Simulation summary

We ran DFT (PBEsol) on Y2N in R-3m, No. 166 and found that its lowest optical phonon at the zone centre (negative if imaginary) is 138.9 cm⁻¹.